Simulation summary

fifth transition state in the aqueous cleavage of the Si-N bond of Si(OSiH3)2(NH2)-NHSiH3 (a cluster model of silicon oxynitride) by HF with H3PO4, 3 further explicit waters, etchant at 1 mol/L, its parts already together, associative path; at this point: Si-O forms / B3LYP-D4/C-PCM / Si-N distance (bond to the leaving group) 1.938 Å / magnitude of the imaginary frequency 67 cm-1 / Si-O distance (forming bond) 2.867 Å / angle between the forming bond and the bond to the leaving group 88 degrees
transition state of the first step in aqueous-phase Si-N cleavage of the SiCN model compound Si(CH2SiH3)(OH)2-NHSiH3 by H3PO4 plus H3O⁺, 3 further explicit waters, etchant at 1 mol/L, its parts already together, associative path; at this point: Si-O forms / B3LYP-D4/C-PCM / Si-N distance (bond to the leaving group) 1.869 Å / magnitude of the imaginary frequency 46 cm-1 / Si-O distance (forming bond) 2.606 Å / angle between the forming bond and the bond to the leaving group 170 degrees
third intermediate, OH⁻(aq) cleavage of Si-N in SiF3-NHSi(CH3)3 (cluster model of SiCN), 3 further explicit waters, etchant at 1 mol/L, associative path; at this point: adduct / B3LYP-D4/C-PCM / Si-N distance (bond to the leaving group) 2.020 Å / Si-O distance (new bond) 1.594 Å / angle between the new bond and the bond to the leaving group 92 degrees
first intermediate in the NH3-assisted hydrolysis of the Si-N bond of the silicon nitride cluster model Si(NHSiH3)2(NH2)-NH2 in aqueous solution, 3 further explicit waters, etchant at 1 mol/L, associative path; at this point: adduct / B3LYP-D4/C-PCM / Si-N distance (bond to the leaving group) 1.861 Å / Si-O distance (new bond) 1.851 Å / angle between the new bond and the bond to the leaving group 174 degrees
the gas-phase protolysis SiCl(CH3)2(NH2) + NH3 → SiCl(CH3)(NH2)2 + CH4 / ωB97X-D3(BJ) / Si-N distance (new bond in the first product) 1.70 Å / Si-N Mayer bond order (new bond in the first product) 1.24 / Hirshfeld charge on the Si in the first product 0.43 e / H-C distance (new bond in the second product) 1.10 Å / H-C Mayer bond order (new bond in the second product) 1.00
first intermediate of H3PO4-assisted hydrolysis of the Si-N bond of the SiCN cluster model SiF3-N(CH3)2 in aqueous solution, 3 further explicit waters, etchant at 1 mol/L, associative path; at this point: adduct / B3LYP-D4/C-PCM / Si-N distance (bond to the leaving group) 1.941 Å / Si-O distance (new bond) 1.657 Å / angle between the new bond and the bond to the leaving group 87 degrees
third intermediate in the aqueous cleavage of the Si-N bond of Si(NHSiH3)2(OH)-NHSiH3 (a cluster model of silicon nitride) by HF with HCl, 3 further explicit waters, etchant at 1 mol/L, its parts already together, associative path; at this point: adduct / B3LYP-D4/C-PCM / Si-N distance (bond to the leaving group) 1.856 Å / Si-F distance (new bond) 1.717 Å / angle between the new bond and the bond to the leaving group 89 degrees
TS2 of the aqueous Si(OH)3-N(CH3)SiH3 + F⁻ reaction (Si–N cleavage, cluster model of SiCN), 3 further explicit waters, etchant at 1 mol/L, associative path; at this point: H transfer / B3LYP-D4/C-PCM / Si-N distance (bond to the leaving group) 1.895 Å / magnitude of the imaginary frequency 1044 cm-1
second TS in the Si-N bond-breaking reaction of the SiCN model cluster Si(CH2SiH3)(OH)2-NHSiH3 with H2PO4⁻(aq), 3 further explicit waters, etchant at 1 mol/L, associative path; at this point: Si-N breaks / B3LYP-D4/C-PCM / Si-N distance (bond to the leaving group) 2.504 Å / magnitude of the imaginary frequency 98 cm-1
the third transition state in the aqueous cleavage of the Si-N bond of Si(CH3)(NH2)2-NHSiH3 (a cluster model of SiCN) by HF2⁻ with NH4⁺, 3 further explicit waters, etchant at 1 mol/L, its parts already together, associative path; at this point: Si-F forms / B3LYP-D4/C-PCM / Si-N distance (bond to the leaving group) 1.735 Å / magnitude of the imaginary frequency 74 cm-1 / Si-F distance (forming bond) 2.660 Å / angle between the forming bond and the bond to the leaving group 170 degrees
the transition state of the gas-phase silylation Mo(N(CH3)2)4 + Si2H6 → Mo(N(CH3)2)3(SiH3) + SiH3N(CH3)2, triplet path / ωB97X-V / Si-N distance (forming bond) 1.93 Å / Si-N Mayer bond order (forming bond) 0.63
first saddle point on the pathway for aqueous-phase Si–N cleavage by HF in a Si(NH2)2(OH)–NHSiH3 cluster representing silicon nitride, 6 further explicit waters, etchant at 1 mol/L, associative path; at this point: Si-O forms / B3LYP-D4/C-PCM / Si-N distance (bond to the leaving group) 1.713 Å / magnitude of the imaginary frequency 119 cm-1 / Si-O distance (forming bond) 2.362 Å / angle between the forming bond and the bond to the leaving group 85 degrees
fifth transition state in the aqueous cleavage of the Si-N bond of SiF3-NHSiH3 (a cluster model of silicon nitride) by F⁻, 6 further explicit waters, etchant at 1 mol/L, associative path; at this point: Si-N breaks / B3LYP-D4/C-PCM / Si-N distance (bond to the leaving group) 3.210 Å / magnitude of the imaginary frequency 54 cm-1
silicon nitride cluster Si(NH2)2(OH)-NH2, first transition state of aqueous Si-N bond cleavage by HF2⁻ with NH4⁺, 3 further explicit waters, etchant at 1 mol/L, its parts already together, associative path; at this point: Si-F forms / B3LYP-D4/C-PCM / Si-N distance (bond to the leaving group) 1.845 Å / magnitude of the imaginary frequency 148 cm-1 / Si-F distance (forming bond) 2.393 Å / angle between the forming bond and the bond to the leaving group 75 degrees
first intermediate of Si-N bond cleavage by NH3 in the silicon nitride cluster model Si(NH2)3-NH2 in water, 3 further explicit waters, etchant at 1 mol/L, associative path; at this point: adduct / B3LYP-D4/C-PCM / Si-N distance (bond to the leaving group) 1.766 Å
intermediate in the aqueous cleavage of the Si-N bond of Si(NHSiH3)(NH2)2-NHSiH3 (a cluster model of silicon nitride) by HO2⁻ (keeping its O-O bond), 3 further explicit waters, etchant at 1 mol/L, associative path; at this point: adduct / B3LYP-D4/C-PCM / Si-N distance (bond to the leaving group) 1.786 Å / Si-O distance (new bond) 1.909 Å / angle between the new bond and the bond to the leaving group 85 degrees
the product complex of the gas-phase ligand exchange Sc(N(CH3)2)3 + SiH2Cl2 → Sc(N(CH3)2)2Cl + SiH2ClN(CH3)2, singlet / ωB97X-D3(BJ) / Si-N distance (bond that the reaction forms) 1.83 Å / Si-N Mayer bond order (bond that the reaction forms) 0.80
third intermediate along the aqueous HF etching pathway of silicon nitride, modeled as Si-N bond cleavage in the Si(NH2)2(OH)-NHSiH3 cluster, 6 further explicit waters, etchant at 1 mol/L, associative path; at this point: adduct / B3LYP-D4/C-PCM / Si-N distance (bond to the leaving group) 1.733 Å
first transition state in the aqueous cleavage of the Si-N bond of Si(CH3)(OH)2-NHSiH3 (a cluster model of SiCN) by HF with H3PO4, 3 further explicit waters, etchant at 1 mol/L, its parts already together, associative path; at this point: Si-F forms and H transfer / B3LYP-D4/C-PCM / Si-N distance (bond to the leaving group) 1.893 Å / magnitude of the imaginary frequency 230 cm-1 / Si-F distance (forming bond) 2.350 Å / angle between the forming bond and the bond to the leaving group 169 degrees
product complex of the gas-phase ligand exchange Zr(N(CH3)2)4 + Si2H6 → ZrH(N(CH3)2)3 + CH3N(CH3)SiH2SiH3, spin multiplicity 1 / ωB97X-D3(BJ) / Si-N distance (bond that the reaction forms) 1.82 Å / Si-N Mayer bond order (bond that the reaction forms) 0.83
transition state of the gas-phase silylation Ti(N(CH3)2)2Cl2 + Si2H6 → Ti(N(CH3)2)(SiH3)Cl2 + SiH3N(CH3)2, on the S = 0 spin surface / ωB97X-D3(BJ) / Si-N distance (forming bond) 1.93 Å / Si-N Mayer bond order (forming bond) 0.63
the second intermediate in the aqueous cleavage of the Si-N bond of Si(NH2)3-N(SiH3)2 (a cluster model of silicon nitride) by H2O2 (keeping its O-O bond), 3 further explicit waters, etchant at 1 mol/L, associative path; at this point: adduct / B3LYP-D4/C-PCM / Si-N distance (bond to the leaving group) 1.764 Å / Si-O distance (new bond) 1.688 Å / angle between the new bond and the bond to the leaving group 113 degrees
transition state 1 of the Si(OH)3-NHSiH3 + HF2⁻ reaction in water (Si-N cleavage, silicon nitride cluster model), 2 further explicit waters, etchant at 1 mol/L, associative path; at this point: Si-F forms / B3LYP-D4/C-PCM / Si-N distance (bond to the leaving group) 1.711 Å / magnitude of the imaginary frequency 118 cm-1 / Si-F distance (forming bond) 2.222 Å / angle between the forming bond and the bond to the leaving group 81 degrees
third transition structure of aqueous F⁻ cleaving the Si-N bond of Si(OH)3-NHSiH3 (silicon nitride cluster model), 2 further explicit waters, etchant at 1 mol/L, associative path; at this point: H transfer / B3LYP-D4/C-PCM / Si-N distance (bond to the leaving group) 2.076 Å / magnitude of the imaginary frequency 698 cm-1